Calculated properties

chlorinated α-Al2O3(0001), with 5.1 terminal Cl and 5.1 bridging OH per nm², recoil ejection of Cl from the surface, kick along the outward normal to the Cl atom, which has 1 Cl-Al bond to the surface and is outermost, 1.37 nm² cell at 0 K, one trajectory after a recoil of 6.463 eV
functional: r2SCAN molecular dynamics
m(Cl) within the atomic spheres at t = 8.8 fs: 0.00 μ_B
m(Cl) within the atomic spheres at t = 19.3 fs: 0.00 μ_B
m(Cl) within the atomic spheres at t = 31.3 fs: 0.00 μ_B
m(Cl) within the atomic spheres at t = 47.8 fs: 0.34 μ_B
m(Cl) within the atomic spheres at t = 67.3 fs: 0.44 μ_B